Calculated properties

crystal & symmetry & system & theory & ΔE$_{sub}$ [eV] \\
\hline
chalcopyrite AgGaS2 & I-42d & Ti substituting for Ga, 1 in 8 & DFT-r2SCAN & -1.10 \\
K2BaPtO4 & #119 & Sb-on-Pt substitution, 1 in every 4 substituted & DFT-PBEsol & -3.15 \\
Hf$_{3}$S$_{3}$Se$_{2}$Te & P3m1, #156 & Bi$_{Te}$, substituted fraction x = 1/4 & r2SCAN+D3(BJ) & 1.53 \\
3R-gallium(II) selenide & - & Mo$_{Se}$ (site 2 of 2), substituted fraction x = 1/14 & r2SCAN+rVV10 & 5.21 \\